DFT results

At the DFT (PBEsol) level, tetragonal NbPd2Cu (space group P4/mmm) shows a cell volume per atom of 15 Å³/atom.

According to DFT (r2SCAN), monoclinic Zn2PbSnS4 (space group P2/m) has an E_f of -0.6 eV/atom.